{"compound": "I2S2Zr", "space_group": "P-1", "system": "two-dimensional crystal, 1 layer", "method": "HSE06+D3", "theoretical minimum direct band gap [eV]": 2.424}
{"compound": "gupeiite (Fe3Si)", "system": "Au-for-Si substitution, 1 in 8", "method": "DFT-HSE06", "remark": "doubtful: the run may have ended in a false, metastable or unconverged electronic or spin state", "D(E) averaged from about 0.4 eV below to about 0.4 eV above EF [states/eV per atom]": 0.461, "electron spin polarization in an energy window around EF [%]": -50.65, "total magnetic moment per cell [Bohr magnetons]": 64.11, "highest spin moment of any atom [Bohr magnetons]": 2.897}
{"compound": "Ca3LaMg4", "space_group": "P4/mmm", "system": "neutral La-on-Mg antisite defect (next to 4 Ca and 4 La), 32-atom cell, from the pure elements", "method": "r2SCAN+rVV10", "ΔEf [eV]": 0.28}
{"compound": "Co5Ga4Mg", "space_group": "P4/mmm", "system": "(110) slab, 8.1 Å film", "method": "HISS", "remark": "doubtful", "WF [eV]": 4.16}
{"compound": "TaPd", "space_group": "P4/mmm", "system": "(110) surface, 3.9 Å film", "method": "DFT-r2SCAN", "mean NN distance [Å]": 2.659, "film thickness t from the outermost nuclear positions [Å]": 1.800, "minimum atomic pair distance r_min [Å]": 2.644}
{"compound": "CCrNTi", "space_group": "P-1", "system": "neutral Cr vacancy (next to 4 C and 2 N), 32-atom cell, from the pure elements", "method": "DFT-HSE06", "remark": "doubtful: it includes the strain energy of another functional's geometry", "ΔEf [eV]": 4.73}
{"compound": "As3AuLa2Rh4", "space_group": "P-4m2", "system": "neutral La-on-Rh antisite defect (site 2 of 3), 30-atom cell", "method": "DFT-r2SCAN", "remark": "doubtful: the average over energy may be far from the value at the Fermi level itself, and can even change the other way", "D(E) averaged from about 0.4 eV below to about 0.4 eV above EF [states/eV per atom]": 0.484}
{"compound": "CuNi5", "space_group": "P-6m2", "system": "(11-20) slab, 4.9 Å film", "method": "DFT-HSE06", "remark": "doubtful: the cells may be in different spin or electronic states, so their differences needn't come from the stated change", "D(E) averaged from about 0.2 eV below to about 0.2 eV above EF [states/eV per atom]": 0.222, "electron spin polarization in an energy window around EF [%]": 17.94, "highest spin moment of any atom [Bohr magnetons]": 1.018}
{"compound": "F5NiY", "space_group": "C2/c", "method": "DFT-r2SCAN", "remark": "not the ground state", "V/N [Å3/atom]": 14.2}
{"compound": "PbCO2Cl", "space_group": "C2/m", "system": "(110) surface, 12.4 Å film", "method": "DFT-r2SCAN", "surface energy [J m⁻²]": 0.23}
{"compound": "Zr5NiSb3", "space_group": "P63/mcm", "system": "Sc substituting for Zr (8-fold site), 1 in 20", "method": "DFT-PBEsol", "ΔE_sub [eV]": -0.06}
{"compound": "ZrNb2C3", "space_group": "Immm", "system": "(010) surface, 6.8 Å film", "method": "DFT-HSE06", "D(E) averaged from about 0.2 eV below to about 0.2 eV above EF [states/eV per atom]": 0.195}